Calculated properties

Calculations on a neutral Zn-on-Hg antisite in Hg2Zn3S4Se (I-4m2) (30-atom cell, from the pure elements) with r2SCAN meta-GGA yield a defect formation energy of -1.5 eV.